Simulation summary

WMoSe3Te (P3m1), +1.6% biaxial strain in the (0001) plane, other dimensions held by rev-vdW-DF2 → mean distance to the nearest neighbour 2.590 Å, shortest distance from W to its first shell of neighbours 2.561 Å, longest distance from W to its first shell of neighbours 2.727 Å
BeHg2Cd2Te5 (R3m), on the lattice of BeHg2Zn2Te5 by DFT-PBE → mean distance to the nearest neighbour 2.670 Å, mean distance from the Cd site to its 4 nearest neighbours 2.763 Å
W4Mo3 (Fmm2), -1.5% biaxial strain in the (001) plane, other dimensions held by DFT-PBEsol → mean distance to the nearest neighbour 2.684 Å, shortest distance from Mo to its first shell of neighbours 2.684 Å, longest distance from Mo to its first shell of neighbours 2.710 Å
MnTiO2Br2 (Pmm2), on the lattice of MnZrO2Br2 by rev-vdW-DF2 → mean distance to the nearest neighbour 2.229 Å, mean distance from the Ti site to its 4 nearest neighbours 2.018 Å
GaAlNP (No. 156), +3% [0001] uniaxial strain, lateral dimensions fixed by DFT-PBEsol → mean distance to the nearest neighbour 2.081 Å, shortest distance from Al to its first shell of neighbours 2.054 Å, longest distance from Al to its first shell of neighbours 2.054 Å
IrPtS₂Te₂ (No. 8), +1.5% equibiaxial strain in (001), other strain components zero by PBE+D3(BJ) → mean distance to the nearest neighbour 2.509 Å, shortest distance from Te to its first shell of neighbours 2.602 Å, longest distance from Te to its first shell of neighbours 2.646 Å
HfWC2 (Pmm2), on the lattice of TaWC2 by DFT-r2SCAN → mean distance to the nearest neighbour 2.188 Å, mean distance from the Hf site to its 6 nearest neighbours 2.292 Å
W₂Ti₂C₃Si (No. 164), under +2.4% shear between [11-20] and [1-100] by DFT-r2SCAN → mean distance to the nearest neighbour 2.183 Å, shortest distance from Si to its first shell of neighbours 2.574 Å, longest distance from Si to its first shell of neighbours 2.671 Å
ordered Ga₀.₆₂₅Sc₀.₃₇₅N (No. 156), in the Ga₅Al₃N₈ lattice by DFT-r2SCAN → mean distance to the nearest neighbour 1.899 Å, mean distance from the Sc site to its 4 nearest neighbours 1.978 Å
Sn₂TiGeS₄Se₄ (No. 5), in the Sn₂SiGeS₄Se₄ lattice by DFT-r2SCAN → mean distance to the nearest neighbour 2.319 Å, mean distance from the Ti site to its 4 nearest neighbours 2.335 Å
TiGeO₄ (No. 216), pressurized to 6 GPa by DFT-r2SCAN (remark: doubtful: two programs disagree under PBEsol) → mean distance to the nearest neighbour 1.717 Å
ordered Nb₀.₅Ta₀.₅ (No. 65) by DFT-PBE → mean distance to the nearest neighbour 2.868 Å, lattice constant a 3.315 Å, lattice constant b 4.693 Å, lattice constant c 4.681 Å, mean distance from the Nb site to its 12 nearest neighbours 3.018 Å